- Ga<sub>3</sub>AuY in I4mm, no. 107: r2SCAN calculated band gap with spin-orbit coupling 0.00 eV
- Hg<sub>4</sub>BaK in Imm2, no. 44: r2SCAN calculated band gap with spin-orbit coupling 0.00 eV